DFT results

- reaction Ru(CH2C(CH)CH2)(cymene)* → Ru(cymene)* + CH2C(CH)CH2* on Ru(0001), cymene: p-cymene: r2SCAN+rVV10//rev-vdW-DF2 (remark: the same calculation in rev-vdW-DF2 missed its lab check) activation energy (E_a) relative to the adsorbed reactant state 0.38 eV